DFT results

r2SCAN gives Co₅Ga₄Al (P4/mmm, tetragonal) an average Co Bader charge of -0.65 e, an average Ga Bader charge of 0.31 e and an average Al Bader charge of 2.01 e.